DFT results

Y4CoGa12 (space group Im-3m, #229), Ne at an interstitial site | r²SCAN (remark: with one Ga atom pushed out of its site) | partial atomic volume of a single added Ne atom: 30.3 Å³
Cu7Si (space group Fm-3m, #225), Ne at an interstitial site | r²SCAN | partial atomic volume of a single added Ne atom: 24.6 Å³ | net cell magnetic moment change ΔM for one added Ne atom: 0.00 μ_B